Calculated properties

- rhombohedral In2O6PbZr [R32]: HSE06@PBE theoretical band gap Eg 3.32 eV
- monoclinic ordered Hf0.125Ti0.875Si0.875Ge0.125 [Pm], P = 3 GPa: PET-OMat-S (machine-learned potential) V/N 15.1 Å³ per atom
- rhombohedral ordered In0.2Al0.8N [R-3m], -1.5% (0001) biaxial strain: PBEsol V/N 8.9 Å³ per atom
- chalcopyrite As2SiZn, -3% (100) biaxial strain, out-of-plane dimension fixed: PBE direction-averaged hole mass mh (harmonic mean) 0.174 m0